Calculated properties

LMBJ predicts that Mg2Hg2SSe3 (P3m1, No. 156) has a calculated bandgap energy of 1.08 eV. hybrid DFT (HSE06) predicts that AuCu3Zn4 (P4/mmm, No. 123) (strained +4.5% in shear between [100] and [001]) has a calculated bandgap energy of 0.00 eV. DFT-PBEsol gives fergusonite LuNbO4 (C2/c, No. 15) a calculated bandgap energy of 3.55 eV. WC gives ScGe2NbO8 (I-4m2) a calculated bandgap energy of 3.00 eV. hybrid DFT (HSE06) predicts that Li3H3I2ClBr3 (Cm, No. 8) has a calculated bandgap energy of 5.07 eV. TM predicts that Zn3CoN (P4/mmm, No. 123) has a calculated bandgap energy of 0.00 eV. TM predicts that Rb2PdH2 (I4/mmm) has a calculated bandgap energy of 0.98 eV. LAK gives Hf3ZrN2S2 (P3m1) a calculated bandgap energy of 0.00 eV.